Simulation summary

1. non-crystalline Al₂O₃ carrying 7.2 fluorine atoms per nm² of surface, Al atom (bonded to 2 C, and to F of the surface) of intact adsorbed AlMe3, adsorbed at an areal density of 0.90/nm²: HSE06 ΔSCF on r2SCAN+rVV10 geometries (remark: its lab check passed, but had no case like this; one small patch, and a learned potential made the glass; the surface is metastable, as it has a lower form; partly dissociated, with a bond stretched by over 18%; at best metastable, as a reacted form is lower; a bond of the surface opens) Al 2p3/2 relative binding energy (substrate line set to zero) -0.51 eV